When Pa₂O₂Se₂S [R3̄m] is calculated with r2SCAN + SOC, the r2SCAN gap with SOC is 0.55 eV. We ran DFT-r2SCAN on ScMgPdCu [F4̄3m] and found that its Drude plasma frequency is 6.44 eV, its Fermi velocity vF (rms) is 6.56 ×10⁵ m/s and its λ × ρ0 is 8.29 ×10⁻¹⁶ Ω m². We ran DFT-r2SCAN on Mg4Pd7Au [P-1] and found that its volume is 15.7 Å³/atom. When Ca2La2Sb2N [I4/mmm] is calculated with r2SCAN+rVV10, the C11 is 123 GPa, the C12 is 34.6 GPa, the C13 is 32.0 GPa, the C33 is 135 GPa, the C44 is 25.2 GPa and the C66 is 59.1 GPa. When C₄H₁₂Cl₄N₂Pt [Cmce] is calculated with r2SCAN+rVV10, the incompressibility is 19 GPa. We ran r2SCAN+rVV10 on LiNpZrSe₄ [Imma] and found that its magnetisation μ0M is 0.25 T and its Fermi-level spin polarization is 77 %. When C₁₇H₁₃FO₂ [P1̄] is calculated with r2SCAN+rVV10 shifted to the HSE06 gap, the photon energy hν at the 1 per micron onset of direct absorption is 3.38 eV, the calculated absorption onset energy minus bandgap is 0.03 eV, the photon energy hν at the 10 per micron onset of direct absorption is 3.44 eV, the linear absorption coefficient (direct transitions, 589 nm) is 0.00 per μm and the η_max of an ideal 0.5 μm thick solar cell (direct transitions only) is 1.6 %. We ran DFT-r2SCAN on K2MgHF3 [Immm] and found that its avg. Bader charge (K) is 0.87 e, its avg. Bader charge (Mg) is 1.75 e, its avg. Bader charge (H) is -0.79 e and its avg. Bader charge (F) is -0.90 e. We ran r2SCAN shifted to the HSE06 gap on Cs₂GaH₅ [I4mm] and found that its calculated absorption onset energy minus bandgap is 0.25 eV, its photon energy hν at the 10 per micron onset of direct absorption is 4.87 eV, its linear absorption coefficient (direct transitions, 589 nm) is 0.00 per μm and its η_max of an ideal 0.5 μm thick solar cell (direct transitions only) is 4.8 %. When CsHgBr₃ [C2/c] is calculated with r2SCAN+rVV10, the n(Cs 5p) per atom summed over filled states is 6.0, the centroid of the occupied Cs 5p PDOS (E_VBM = 0) is -6.93 eV, the n(Hg 5d) per atom summed over filled states is 9.9, the centroid of the occupied Hg 5d PDOS (E_VBM = 0) is -5.84 eV, the n(Br 4p) per atom summed over filled states is 5.6 and the centroid of the occupied Br 4p PDOS (E_VBM = 0) is -1.45 eV. When C₁₂H₉AgN₄O₃ [P1̄] is calculated with r2SCAN+rVV10, the average electron effective mass is 10.00 mₑ. We ran DFT-r2SCAN on YZnGe [P6̄m2] and found that its interband imaginary permittivity ε″ at 0.5 eV is 0.02, its interband imaginary permittivity ε″ at 0.75 eV is 1.4, its interband imaginary permittivity ε″ at 1 eV is 4.5, its interband imaginary permittivity ε″ at 1.25 eV is 11, its interband imaginary permittivity ε″ at 1.5 eV is 13 and its interband imaginary permittivity ε″ at 2 eV is 18. We ran DFT-r2SCAN on Ti₁₀CuSn₆ [P3̄1m] and found that its mean atoms-in-molecules (AIM) basin volume for Ti is 12.7 Å^3, its mean atoms-in-molecules (AIM) basin volume for Cu is 20.2 Å^3 and its mean atoms-in-molecules (AIM) basin volume for Sn is 28.0 Å^3. When CaRhPd2Ga4 [R-3m] is calculated with DFT-r2SCAN, the width of the hyperbolic frequency range is 0.00 eV and the mean imaginary part of the interband dielectric function from 800 to 2500 nm is 27. We ran r2SCAN+rVV10 on C₄H₂N₂O₂STl₂ [P2₁/c] and found that its electron density-of-states effective mass is 0.94 mₑ, its conduction band effective density of states Nc at 300 K is 2.3e+19 cm⁻³, its E_CB2 − E_CB1 is 0.13 eV, its mh* is 3.8 mₑ, its effective hole mass for density of states calculations is 5.7 mₑ and its Nv at 300 K is 3.5e+20 cm⁻³. When Ca₂CrH₆ [Fm3̄m] is calculated with DFT-r2SCAN, the Re εr at 633 nm wavelength is 4.7 and the imaginary relative permittivity (2nk) at 633 nm is 0.54. When Sr₂ZnGeSi₂ [P6₃/mmc] is calculated with DFT-r2SCAN, the incompressibility is 54 GPa. We ran r2SCAN+rVV10 on C9H16B9NO [P-1] and found that its oxygen electric field gradient (Vzz) is 13.7 ×10²¹ V/m², its EFG asymmetry parameter η at the O site is 0.07, its size of the O NMR quadrupolar coupling CQ is 8.47 MHz, its frequency of the uppermost O NQR line is 2.54 MHz, its nitrogen electric field gradient (Vzz) is -3.93 ×10²¹ V/m² and its EFG asymmetry parameter η at the N site is 0.89. We ran DFT-r2SCAN on Li₅Mg₂Ag₅ [C2/m] and found that its optical absorption per unit volume of a small spherical particle in water between 400 and 700 nm is 27 μm²/μm³ and its optical absorption per unit volume of a small spherical particle in water between 700 and 1350 nm is 1.7 μm²/μm³. When YMg₂ZnSn₂ [Pmc2₁] is calculated with DFT-r2SCAN, the Fermi-level DOS including spin-orbit effects is 0.37 per eV per atom. When Yb4Ni10Ga21 [C2/m] is calculated with DFT-r2SCAN, the volume is 15.0 Å³/atom. We ran r2SCAN+rVV10 on TlLuSe₂ [R3̄m] and found that its bulk modulus divided by modulus of rigidity is 1.68, its vl is 3.26 km/s, its speed of sound (transverse waves) is 1.88 km/s, its average sound velocity is 2.09 km/s, its Debye temperature is 206 K and its lower limit of lattice thermal conductivity is 0.43 W/mK. When Rb₂PuO₃ [C2/m] is calculated with r2SCAN+U, the mean atoms-in-molecules (AIM) basin volume for Rb is 24.3 Å^3, the mean atoms-in-molecules (AIM) basin volume for Pu is 17.1 Å^3 and the mean atoms-in-molecules (AIM) basin volume for O is 16.0 Å^3. We ran DFT-r2SCAN on Zr4CuSi4 [C2/m] and found that its interband imaginary permittivity ε″ at 3 eV is 13 and its interband imaginary permittivity ε″ at 5 eV is 12. When AuRhF₆ [C2/m] is calculated with r2SCAN+rVV10, the calculated direct band gap with SOC is 0.28 eV. When CsV₂SbO₈ [P3̄] is calculated with DFT-r2SCAN, the mean atoms-in-molecules (AIM) basin volume for Cs is 35.8 Å^3, the mean atoms-in-molecules (AIM) basin volume for V is 7.8 Å^3, the mean atoms-in-molecules (AIM) basin volume for Sb is 8.7 Å^3 and the mean atoms-in-molecules (AIM) basin volume for O is 17.4 Å^3. We ran r2SCAN+rVV10 shifted to the HSE06 gap on potassium tin tribromide [Cmcm] and found that its index of refraction along a at a wavelength of 589 nm is 2.23, its nb(589 nm) is 2.20 and its refractive index for 589 nm light polarised parallel to the c-axis is 2.36. When C₈H₄FN₃O₃ [P1̄] is calculated with DFT-HSE06, the calculated band gap is 3.09 eV. When NpCl₃F [C2/m] is calculated with r2SCAN+rVV10, the hole mass mh along the layers is 4.7 mₑ, the effective hole mass for density of states calculations is 5.5 mₑ, the Nv at 300 K is 3.3e+20 cm⁻³, the splitting between the top valence band and the next same-spin band is 0.06 eV and the absolute VBM↑–VBM↓ separation is 0.97 eV. When Rb2KGeBr5 [Cmc21] is calculated with r2SCAN+rVV10, the n(Rb 4p) per atom summed over filled states is 6.0, the centroid of the occupied Rb 4p PDOS (E_VBM = 0) is -10.48 eV, the n(K 3p) per atom summed over filled states is 6.0, the centroid of the occupied K 3p PDOS (E_VBM = 0) is -13.24 eV, the n(Ge 4s) per atom summed over filled states is 1.9 and the centroid of the occupied Ge 4s PDOS (E_VBM = 0) is -6.66 eV. When calcium chloride hydroxide [P3m1] is calculated with r2SCAN+rVV10 shifted to the HSE06 gap, the static index of refraction (electronic only) is 1.67, the optical permittivity ε_opt is 2.80, the 589 nm refractive index is 1.69, the optical birefringence (λ → ∞) is 0.019, the 589 nm birefringence is 0.021 and the Abbe number Vd is 51. When Au₆Sn₁₂Ge [R3̄] is calculated with DFT-r2SCAN, the volume is 26.4 Å³/atom.